Within GGA-PBEsol, ordered Sn0.5Si0.5O2 (Pmn2_1, No. 31) (+1.5% biaxial strain in the (100) plane) is found to have a static dielectric constant of 13.2.
Within LDA, antifluorite Rb2S (Fm-3m) is found to have a static dielectric constant of 5.9.
magnesium monosulfide (F-43m, No. 216) was studied in AM05, where its static dielectric constant equals 6.7. As measured, MgS (rock salt, Fm-3m) has a static permittivity of 11.
Within GGA-PBE, ordered Sn0.25Ge0.25Si0.5O2 (P2/m, No. 10) (+2% uniaxial strain along [010]) is found to have a static dielectric constant of 13.7.
Within GGA-PBE, BAl2N3 (P3m1, No. 156) is found to have a static dielectric constant of 11.1.
Within GGA-PBE, rocksalt magnesium monoxide (-0.8% biaxial strain in the (111) plane) is found to have a static dielectric constant of 10.2. Experimentally, unstrained MgO (cubic, Fm-3m) has a static permittivity of 9.6.
Within GGA-PBE, ordered In0.5Al0.5N (P3m1, No. 156) (+3% uniaxial strain along [0001]) (remark: doubtful) is found to have a static dielectric constant of 12.3.
Within GGA-PBEsol, ordered Ga0.5Al0.5N (R-3m, No. 166) (+2% biaxial strain in the (0001) plane, other dimensions held) is found to have a static dielectric constant of 39.2.